Computed values

crystal & space group & theory & computed bandgap energy [eV] \\
\hline
PbSi4C5 & R3m & LDA & 0.38 \\